Compound; Space group; Case; experiment; Method; Remark; Result
YBiO4(010) slab; C2/c, #15; 16.6 Å thick layer; -; r²SCAN+D3(BJ); -; conduction band minimum below the vacuum level 6.09 eV
TiCo8; I4/mmm; (100) surface, 11.2 Å film; -; MEAM (force field); -; γ_surf 2.34 J/m²
altaite (PbTe); -; (110)-oriented surface, 6.8 Å thick layer; PbTe (Fm-3m): ionisation energy 5 eV (photoemission threshold); r2SCAN; -; valence band maximum below the vacuum level 4.53 eV
ordered AlP0.6As0.4(100) slab; C2, #5; 8.8 Å thick layer; -; HSE06; -; conduction band minimum below the vacuum level 4.53 eV
TlCdSbCl6; P312, #149; -; -; PBEsol; -; calculated energy band gap 2.90 eV
ordered CuAlS0.5Te1.5; C2, #5; chlorine substitutional on sulfur, 1/4 substitution; -; PBEsol; -; substitution energy E_sub 1.76 eV
Ni3Ag3Au2In16; I222, #23; -; -; r²SCAN+rVV10; -; density of states N(E) averaged over approximately E_F ± 0.4 eV 0.402 states/eV per atom
Cu2CrSe4; -; bismuth substitutional on copper in a sheet, 1/8 substitution; -; PBEsol; -; work function Φ 4.81 eV
Cr2Pt6B(111) slab; Fm-3m, #225; 4.6 Å thick layer; -; PBEsol; doubtful; density of states N(E) averaged over approximately E_F ± 0.2 eV 1.141 states/eV per atom
Cu3AsS4; Pmn21; P substituting for S (site 2 of 3), 1 in 16; -; r2SCAN; -; "lattice parameter along the a axis 7.363 Å; b lattice parameter 6.405 Å; c lattice constant 6.139 Å; average nearest-neighbor distance at the 4-coordinate dopant site 2.232 Å; volume change per atom 0.015 %"
Sc3TeSe; P21/m, #11; -; -; rev-vdW-DF2; -; density of states N(E) averaged over approximately E_F ± 0.2 eV 0.940 states/eV per atom
BaCaLa; P4/nmm; (100) surface, 3.9 Å film; -; r2SCAN; -; "average nearest-neighbour interatomic distance 3.564 Å; shortest interatomic distance d_min 3.369 Å"
Ti2WCu; P4/mmm, #123; neutral tungsten vacancy, calculated in a cell of 32 atoms; -; PBEsol; -; density of states N(E) averaged over approximately E_F ± 0.4 eV 1.036 states/eV per atom
Mo2CrRuN4; P-3m1; -; -; PBEsol; -; density of states N(E) averaged over approximately E_F ± 0.2 eV 0.679 states/eV per atom
VO(100) slab; P4/nmm, #129; 7.0 Å thick layer; -; r²SCAN+D3(BJ); -; density of states N(E) averaged over approximately E_F ± 0.2 eV 0.683 states/eV per atom
rock-salt ScP; -; selenium substitutional on phosphorus, 1/27 substitution; -; SevenNet-0 (machine-learned potential); -; substitution energy E_sub -0.65 eV
CaLaCo4; F-43m, #216; neutral calcium-on-lanthanum antisite defect, calculated in a cell of 24 atoms; -; r2SCAN; -; "density of states N(E) averaged over approximately E_F ± 0.4 eV 0.809 states/eV per atom; spin polarization near E_F -62.75 %; net spin magnetisation per cell 20.06 μB; largest on-site spin moment 1.690 μB"
Ba4LiCu2AgAs4; Cm, #8; -; -; PET-MAD-S 1.6 (machine-learned potential); -; "G_H 18.49 GPa; Young's modulus E in the Hill approximation 47.53 GPa; highest Gamma-point phonon wavenumber of the calculated cell 546.3 cm-1; E_mix (ref. Ba2LiCuAs2 and Ba2CuAgAs2, both Amm2) -9.767 meV atom⁻¹; ν (Hill average) 0.285; longitudinal sound velocity v_l (polycrystalline) 3.522 km s⁻¹"
Fe3GaGe2; P6/mmm, #191; neutral boron interstitial, calculated in a cell of 36 atoms; -; r2SCAN; doubtful; net spin magnetisation per cell 37.74 μB
HfO2; Pca21; Y substituting for Hf, 25% Y; undoped HfO2 (amorphous): band gap 5.7 eV (electron energy loss spectroscopy); PBEsol; -; "calculated widest band gap in the vicinity of the Fermi level 4.251 eV; calculated energy of the lowest unoccupied state relative to the highest occupied state 0.000 eV"
RbYIn2I6; R3, #146; -; -; PBEsol; -; average volume per atom 45.3 Å^3/atom
ZrRhAl2; P4/mmm, #123; indium substitutional on aluminum, 1/16 substitution; -; PBEsol; -; substitution energy E_sub 1.00 eV
PrMnGe(100) slab; P4/nmm, #129; 4.0 Å thick layer; -; N12; -; "density of states N(E) averaged over approximately E_F ± 0.2 eV 3.003 states/eV per atom; spin polarization near E_F 53.77 %; largest on-site spin moment 2.523 μB"
InGa7N7As; Pm, #6; neutral nitrogen vacancy (site 6 of 7), calculated in a cell of 32 atoms; -; r2SCAN; -; density of states N(E) averaged over approximately E_F ± 0.4 eV 0.082 states/eV per atom